Calculated properties

HgZnTe2 (I-42d) / HSE06 / calculated least direct gap: 1.05 eV